Computed values

We ran HSE06 on a Si vacancy near the interface of SiO2 on Si0.75Ge0.25(001) strained to Si (3.5 Å into the Si0.75Ge0.25 from interface 1, at a site bonded to 1 Ge + 3 Si) (remark: one site in one model; the defect moves or rebonds away from this site) and found that its net spin moment (charge state +2) is 0.00 μB and its shortest distance across the vacancy, Si-Si (charge state +2) is 2.37 Å.

We ran PBE0-D3(BJ)/SMD//B3LYP-D4 on the aqueous oxidation of the Cd-S bond of Cd(OH)(H2O)2-SH (a cluster model of CdS) by Br2 (3 further explicit waters, etchant at 1 mol/L, multistep oxidation) (remark: this method missed its lab check; includes the metal's uptake of water; the metal may hold too few waters) and found that its Gibbs energy of the reactant complex relative to the separated reactants (25 °C) is -2.6 kJ/mol, its Gibbs energy of the first intermediate relative to the separated reactants (with the bond whole and no new group other than water on the metal, 25 °C) is -44.6 kJ/mol, its Gibbs energy of the second transition state relative to the separated reactants (Br-Br breaks and 2 H transfers, 25 °C) is -46.4 kJ/mol, its Gibbs energy of the second intermediate relative to the separated reactants (with the bond whole and no new group other than water on the metal after the oxidant has split, 25 °C) is -149.2 kJ/mol, its Gibbs energy of the third transition state relative to the separated reactants (Cd-Br forms, 25 °C) is -144.3 kJ/mol and its Gibbs energy of the third intermediate relative to the separated reactants (with the bond whole and a new group other than water on the metal after the oxidant has split, 25 °C) is -173.3 kJ/mol.

We ran r2SCAN ΔSCF on an O atom (neighbours In at 2.02 Å (which has 5 O), In at 2.11 Å (6 O), In at 2.12 Å (6 O); 2.58 Å from the defect) at interstitial H (charge -1; as H on metal; nearest metals In at 1.8 Å, In at 2.1 Å, In at 2.4 Å, Zn at 3.0 Å and Zn at 3.1 Å) in amorphous In-Zn oxide (In:Zn = 2:1) (remark: not checked against measurements; a learned potential made the glass; usually not the lowest form at this charge; without the cell's charged background, about 0.2 eV higher per unit of positive charge) and found that its core-level O 1s binding-energy shift (relative to its element's mean in the defect-free film) is -1.07 eV.

When an O atom (bonded to 3 Ga; 3.64 Å from the defect) at interstitial H (charge -1; as a hydroxyl; nearest metals Zn at 2.5 Å, Ga at 2.5 Å, Zn at 2.5 Å, Ga at 2.6 Å and Ga at 3.0 Å) in gallium zinc oxide (amorphous, 1 Ga per 1 Zn) is calculated with HSE06 on r2SCAN geometries (remark: such values missed their lab check; a learned potential made the glass; metals trap two of the electrons; includes a lasting rearrangement of the glass), the quadrupole coupling C_Q of ¹⁷O is 5.51 MHz.

When an O vacancy near the interface of SiO2 on the polar faces of 4H-SiC (model 3) (5.3 Å into the amorphous SiO2 from interface 1, the Si face, (0001), of 4H-SiC against SiO2, at a site bonded to 2 Si) is calculated with HSE06 (remark: one site in one model; a metastable level; not converged with the cell's size; this method missed its lab check), the transition level above valence band of 4H-SiC (+2/+1) is 2.11 eV, the transition level below conduction band of 4H-SiC (+2/+1) is 1.02 eV, the transition level above valence band of amorphous SiO2 (+2/+1) is 4.78 eV and the transition level below conduction band of amorphous SiO2 (+2/+1) is 2.69 eV.

We ran r2SCAN+rVV10 on the band of the O-H stretch of hydrogen-bonded OH bonded to two Hf (the highest in wavenumber of 3 such; one mode per cell) at the reacting site after the step O-H* + TiCl4 → O-TiCl3* + HCl on OH-covered monoclinic HfO2(-111) (2.3 terminal OH nm⁻², 2.3 bridging OH nm⁻²) (computational cell 1.3 nm² in area) (remark: such values missed their lab check in r2SCAN+rVV10; the product may have lower forms; rough for a hydrogen-bonded group) and found that its anharmonic wavenumber (Morse estimate) is 3375 cm-1.

We ran r²SCAN on an O atom (bonded to 2 In and 2 Ga; 3.61 Å from the defect) at an O vacancy with one H 4.0 Å away (charge +1; as H on metal; the missing O was bonded to 1 In and 2 Zn; the metals nearest to the vacant site are Zn at 1.8 Å, In at 2.2 Å, Zn at 2.3 Å, In at 2.8 Å and Ga at 3.1 Å) in a-InGaZnO4 model prepared by cooling at 270 K/ps (remark: such values missed their lab check; a learned potential made the glass; includes a lasting rearrangement of the glass) and found that its quadrupole coupling C_Q of ¹⁷O is 1.74 MHz and its field-gradient asymmetry η is 0.68.

When the reactant complex of the gas-phase protolysis Nb(CH3O)5 + HCl → Nb(CH3O)4Cl + CH3OH (singlet) is calculated with r2SCAN-D4//ωB97X-D3(BJ) (remark: not checked against measurements), the enthalpy at 298 K relative to the separated reactants is -34.3 kJ/mol.

When the band of the O-H stretch of weakly hydrogen-bonded OH bonded to Si (the lower in wavenumber of 2 such; one mode per cell) at the reacting site before the step O-H* + Hf(MeCp)2Me(OMe) → O-Hf(MeCp)2Me* + MeOH on Q³ α-cristobalite SiO2(101) surface (4.9 SiOH nm⁻²) (computational cell 1.6 nm² in area) is calculated with r2SCAN+rVV10, the mean length of the stretching bonds is 0.968 Å, the Cartesian force constant between the bond's two atoms (along the bond) is 47.1 eV/Å² and the hydrogen-bond length from H to O is 2.29 Å.

We ran r²SCAN on the Zn_{Ga}–Ca_{Ga} complex in α-GaN (lowest-energy configuration for each charge state) (remark: not checked against measurements) and found that its lowest principal value of the elastic dipole (positive if it expands the crystal) (charge -1, Fermi level at the valence band top) is 12.8 eV, its middle principal value of the elastic dipole (positive if it expands the crystal) (charge -1, Fermi level at the valence band top) is 15.5 eV and its highest principal value of the elastic dipole (positive if it expands the crystal) (charge -1, Fermi level at the valence band top) is 15.7 eV.

We ran rev-vdW-DF2 on the reaction CCO* → C2* + O* on Rh(100) (remark: this method missed its lab check) and found that its activation barrier from the adsorbed reactant is 2.53 eV.

When the reaction Ca* + NbF5(g) → [1 Nb in Ca's place, with 3 F adsorbed]* + CaF2(g) at a top Ca atom (originally bonded to 5 O) on bare CaO(100) (1.37 nm² cell) is calculated with r2SCAN+rVV10 (remark: not checked against measurements), the reaction energy of the conversion is -1.69 eV.

We ran r2SCAN+rVV10//rev-vdW-DF2 on *AlF2 → *AlF + *F on the Al/Ru-terminated RuAl(110) facet (remark: the same calculation in rev-vdW-DF2 missed its lab check; the slab's lower magnetic state isn't used; the top lies below the separated reactants or products) and found that its activation barrier from the adsorbed reactant is 0.42 eV.

We ran r2SCAN+rVV10 on the band of the rock of CH3 bonded to Al and Ru (the lower in wavenumber of 2 such; one mode per cell) at the reacting site after the step AlMe3 → AlMe2* + Me* on bare Ru(0001) (1.0 nm² cell) (remark: such values missed their lab check in r2SCAN+rVV10; the product may have lower forms) and found that its harmonic wavenumber is 520 cm-1.

When the etch step (*Ge)2(*GeH)Si(OH) + H2O(g) + H2O(g) → (*Ge)2Si(OH)2 + *GeH2 + H2O(g) (H2O breaking the Si-Ge dimer bond, with a second H2O as the proton's relay) on OH/H-terminated Si0.5Ge0.5(100) (OH on Si and H on Ge in each dimer, alternating sides of the row) (Si site with initial bond lengths Si-O 1.66 Å and Si-Ge 2.39, 2.39, 2.46 Å, breaking the 2.46 Å bond, 1.22 nm² cell) is calculated with rev-vdW-DF2//r2SCAN+rVV10 (remark: r2SCAN+rVV10 missed its lab check on barriers; a higher saddle may lie on the way; one random arrangement of the alloy), the activation barrier (from the adsorbed state) is 1.04 eV, the transition-state energy (relative to the separated reactants) is -0.24 eV and the reverse barrier (from the adsorbed products) is 0.89 eV.

When the pre-reaction complex of the gas-phase protolysis Al(CH3O)2(CH3) + CH3OH → Al(CH3O)3 + CH4 (2S+1 = 1) is calculated with PW6B95-D3(BJ)//ωB97X-D3(BJ) (remark: not checked against measurements), the enthalpy at 298 K relative to the separated reactants is -86.1 kJ/mol.

When the F_{O}–F_{O} complex in alpha-quartz GeO2 (No. 152) (charge 0, atom: Ge with 2 O at 1.76 to 1.78 Å, 1 F at 1.78 Å and 1 Ge at 2.46 Å, 1.1 Å from the defect) is calculated with r²SCAN, the Bader charge of Ge (ground state) is 1.94 e and the change in the Bader charge of Ge (from the perfect crystal) is -0.58 e.

When the product complex of the gas-phase ligand exchange Co(Me-amd)2 + Zn(C2H5)2 → Co(Me-amd)(C2H5) + Zn(Me-amd)(C2H5) (quartet; Me-amd: N,N'-dimethylacetamidinate) is calculated with r2SCAN-D4//ωB97X-D3(BJ) (remark: not checked against measurements), the enthalpy at 298 K relative to the separated reactants is -93.7 kJ/mol.

When a Hf atom (bonded to 2 F at 1.92 to 2.14 Å and 4 O at 1.95 to 2.25 Å; bonded to the added F; 0.9 Å into the orthorhombic Hf0.5Zr0.5O2 from the interface) at an O vacancy with added 2 F (charge 0; at the interface) in a stack of o-phase Hf0.5Zr0.5O2(100) on an amorphous SiO2 layer is calculated with PBEsol ΔSCF on HSE06 geometries (remark: atoms' shifts narrowly missed their lab check; one small model of the interface; the alloy is an ordered stand-in; the frozen core made Hf's shifts 21% too large in test molecules), the core-level Hf 4f binding-energy shift (relative to the mean line inside the orthorhombic Hf0.5Zr0.5O2 without the defect) is -0.14 eV, the initial-state part of the Hf 4f shift (relative to the mean line inside the orthorhombic Hf0.5Zr0.5O2 without the defect) is -0.50 eV and the final-state (screening) part of the Hf 4f shift (relative to the mean line inside the orthorhombic Hf0.5Zr0.5O2 without the defect) is 0.36 eV.

When the 15 O atoms (those within 4 Å of the defect) at an O vacancy with one H 2.1 Å away (charge -1; as H on metal; the missing O was bonded to 2 In and 1 Ga; the metals nearest to the vacant site are Ga at 1.6 Å, In at 2.0 Å, In at 2.2 Å, In at 3.7 Å and Ga at 3.7 Å) in indium gallium oxide (amorphous, 1 In per 1 Ga) is calculated with r²SCAN (remark: not checked against measurements; a learned potential made the glass; it may ionize in a larger cell; metals trap two of the electrons, and in HSE06 such forms are almost never as stable as charge +1; without the cell's charged background, about 0.2 eV higher per unit of positive charge), the mean initial-state O 1s binding-energy shift (relative to the same atoms without the defect) is -0.12 eV.

When interstitial O near the interface of amorphous La2O3 on amorphous SiO2 (5.3 Å into the amorphous La2O3 from interface 1, bonded to 3 La + 1 O at charge +2, bonded to 4 La at charge -2) is calculated with HISS (remark: one site in one model; includes a wider rearrangement of the stack; the defect moves or rebonds away from this site; the same calculation in HSE06 missed its lab check), the effective correlation energy U (charge -1) is -1.14 eV.

When the elementary step Mo(CO)6* → Mo(CO)5* + CO* on Mo(321) at an H precoverage of 10.8 nm⁻² (slab area 1.67 × 10⁻¹⁴ cm² per cell) is calculated with RPBE//rev-vdW-DF2 (remark: it may split as it lands; the saddle has no imaginary mode on a rigid slab), the activation barrier from the adsorbed reactant is 0.07 eV.

We ran DD-PBE0 on HSE06 geometries on the V_{O}–Al_{Si} complex in zircon-type HfSiO4 (charge 0, spin 1/2, about Cs symmetry, nucleus: Hf with 7 O at 2.05 to 2.24 Å, 3.64 Å from the atom with the most spin) and found that its net spin on the atom (in its Voronoi cell) is 0.164 electrons.

When the ligand transfer F* + TiCl4 → Cl* + TiFCl3, which hands Cl to a top Y atom (originally bonded to 8 F) on YF3 surface with (010) orientation (periodic surface cell, 1.66 nm² in area) is calculated with rev-vdW-DF2//r2SCAN+rVV10 (remark: not checked against measurements), the adsorption energy before reaction (negative if bound) is -0.73 eV, the reaction energy (from the separated reactants to the separated products) is -0.04 eV, the reaction energy (from the separated reactants to the adsorbed products, before desorption) is -0.82 eV and the desorption energy of the gaseous product is 0.77 eV.